Computed values

Ti5Rh4Pt (space group P4/mmm) / PET-OMat-S (machine-learned potential) / volume per atom: 15.1 Å³/atom
VMn2Co (space group Fm-3m) / r2SCAN (remark: doubtful) / volume per atom: 12.5 Å³/atom
Mo2WPt6Cu3 (space group Cmmm) / PET-OMat-S (machine-learned potential) / volume per atom: 14.6 Å³/atom
Nb2MoSi2 (space group P4/mbm) / PBEsol / volume per atom: 15.1 Å³/atom
LiCaBi (space group Pnma) / r2SCAN / volume per atom: 26.0 Å³/atom
ZrNi5Pt3 (space group Imm2) / PBEsol / volume per atom: 13.0 Å³/atom
Ti6In6PN2 (space group C2/m) / r2SCAN / volume per atom: 17.7 Å³/atom
Ba5Cd6 (space group P-6m2) / PBEsol / volume per atom: 34.2 Å³/atom
Ba2SrO3 (space group Immm) / PBEsol / volume per atom: 19.4 Å³/atom
TaW3Mo4 (space group P2/m) / r2SCAN / volume per atom: 16.0 Å³/atom
TlAsSe3 (space group P2_1) / PET-MAD-S 1.6 (machine-learned potential) / volume per atom: 30.3 Å³/atom
ZrPtGa2 (space group Pnma) / PBEsol / volume per atom: 16.4 Å³/atom